First-principles data

LAK predicts that Ta_Ti in ordered Hf0.5Ti0.5C [R-3m] (sublattice concentration 1/7) (remark: doubtful: it includes the strain energy of another functional's geometry) has a ΔE_sub of -0.3 eV.
PBE gives rubidium magnesium trichloride [P63/mmc] a max. Γ phonon freq. (computed cell) of 368.6 cm⁻¹.
MACE-MPA-0 (machine-learned potential) predicts that YScInN3 [P2/m] has a mean atomic volume of 13 Å³/atom.
LDA gives monoclinic cobalt diantimonide [P21/c] a mean atomic volume of 19 Å³/atom.
PBE predicts that C40 niobium digermanide has a mean atomic volume of 16 Å³/atom.
PBE gives Au5Sn [R32] an average DOS within approximately ±0.4 eV of the Fermi level of 0.281 states/eV per atom.
PBEsol predicts that K_Ba in ordered Ba0.5Sr0.5Si2 [P2/m] (sublattice concentration 1/4) has an a-axis length of 5.203 angstrom, a b-axis lattice constant of 3.988 angstrom, a unit cell dimension c of 6.889 angstrom, a mean distance between the dopant and its 6 nearest neighbours of 3.231 angstrom and a per-atom volume change ΔV/V_0 of 0.034 %.
PBEsol predicts that Li2CuAuO2 [Fmmm] has a mass density of 7.009 g cm⁻³, a mean nearest-neighbor separation of 1.914 angstrom, an a-axis length of 3.864 angstrom, a b-axis lattice constant of 11.93 angstrom, a unit cell dimension c of 12.60 angstrom and a mean bond length at the Cu site for 2-fold coordination of 1.840 angstrom.
PBE predicts that Mg3Si2GeN6 [P31m] has a mean atomic volume of 12 Å³/atom.
PBE+D3(BJ) predicts that ordered In0.5Ga0.5S0.5Se0.5 [Cm] has an a-axis length of 11.06 angstrom, a b-axis lattice constant of 3.881 angstrom and a unit cell dimension c of 4.603 angstrom.
MACE-MPA-0+D3(BJ) (machine-learned potential) gives Be2Mg3O5 [Imm2] a mean atomic volume of 10 Å³/atom.
r2SCAN gives a 2D slab of ReMoW2S8 a work function φ of 4.3 eV.
PBE predicts that the (001) indium metal surface [Cmce] (film 7.6 angstroms in thickness) has a work function φ of 3.9 eV. In experiments on In (I4/mmm), the work function is 4.2 eV (clean surface in vacuum).
WC predicts that L12 Ag3Au [Pm-3m] has an average DOS within approximately ±0.4 eV of the Fermi level of 0.264 states/eV per atom, a G_Hill of 36.47 GPa, a Young's modulus (Voigt–Reuss–Hill average) of 100.7 GPa and a ΔH_mix from the Fm-3m end members Au and Ag of -42.23 meV/atom.
HSE06@PBE gives a sheet of In2SeS [R3m] (3 layers) a calculated lowest direct band-gap energy E_dir of 1.587 eV.
r2SCAN predicts that a neutral C vacancy (next to 6 Hf) in Hf4ZrC5 [C2/m] (30-atom cell) has an average DOS within approximately ±0.4 eV of the Fermi level of 0.149 states/eV per atom.